Computed values

Task: estimate the r²SCAN result for Ti$_2$MnAl intermetallic (P4/mmm).
Answer: stiffness coefficient c$_{11}$ 277 GPa, stiffness coefficient c$_{12}$ 85.2 GPa, stiffness coefficient c$_{13}$ 114 GPa, stiffness coefficient c$_{33}$ 205 GPa, stiffness coefficient c$_{44}$ 87.2 GPa and stiffness coefficient c$_{66}$ 102 GPa

Task: estimate the r2SCAN+rVV10 result for calcium gallium bismuth arsenide (Ca$_2$GaBiAs) (P2$_1$/m).
Answer: stiffness coefficient c$_{44}$ 5.4 GPa, stiffness coefficient c$_{55}$ 10.2 GPa, stiffness coefficient c$_{66}$ 15.8 GPa, stiffness coefficient c$_{15}$ 2.7 GPa, stiffness coefficient c$_{25}$ 3.7 GPa and stiffness coefficient c$_{35}$ -0.6 GPa

Q: What does r²SCAN give for Ag$_3$(SeO$_4$)F (P-43m)?
A: The stiffness coefficient c$_{11}$ is 75.6 GPa, the stiffness coefficient c$_{12}$ is 69.3 GPa and the stiffness coefficient c$_{44}$ is 7.9 GPa.

Q: What does r²SCAN give for Pd$_{13}$Cu$_2$ intermetallic (P-1)?
A: The stiffness coefficient c$_{44}$ is 47.1 GPa, the stiffness coefficient c$_{55}$ is 58.9 GPa, the stiffness coefficient c$_{66}$ is 46.8 GPa, the stiffness coefficient c$_{14}$ is -1.0 GPa, the stiffness coefficient c$_{15}$ is 2.9 GPa and the stiffness coefficient c$_{16}$ is -21.3 GPa.

Task: estimate the r²SCAN result for RhPt2Bi4 (C2/m).
Answer: stiffness coefficient c$_{44}$ 40.3 GPa, stiffness coefficient c$_{55}$ 36.8 GPa, stiffness coefficient c$_{66}$ 34.8 GPa, stiffness coefficient c$_{15}$ -16.4 GPa, stiffness coefficient c$_{25}$ 2.9 GPa and stiffness coefficient c$_{35}$ 12.2 GPa

Task: estimate the r²SCAN result for La2AgPdO6 (P-1).
Answer: stiffness coefficient c$_{44}$ 58.7 GPa, stiffness coefficient c$_{55}$ 42.6 GPa, stiffness coefficient c$_{66}$ 36.5 GPa, stiffness coefficient c$_{14}$ -0.4 GPa, stiffness coefficient c$_{15}$ 0.8 GPa and stiffness coefficient c$_{16}$ 10.2 GPa

Q: What does r²SCAN give for NbRh3Al2 (P4/mmm)?
A: The stiffness coefficient c$_{11}$ is 403 GPa, the stiffness coefficient c$_{12}$ is 117 GPa, the stiffness coefficient c$_{13}$ is 156 GPa, the stiffness coefficient c$_{33}$ is 364 GPa, the stiffness coefficient c$_{44}$ is 131 GPa and the stiffness coefficient c$_{66}$ is 98.6 GPa.

Task: estimate the r2SCAN+U result for BaNiB$_2$O$_5$ (P1).
Answer: stiffness coefficient c$_{11}$ 57.6 GPa, stiffness coefficient c$_{12}$ 36.3 GPa, stiffness coefficient c$_{13}$ 50.8 GPa, stiffness coefficient c$_{22}$ 136 GPa, stiffness coefficient c$_{23}$ 46.3 GPa and stiffness coefficient c$_{33}$ 116 GPa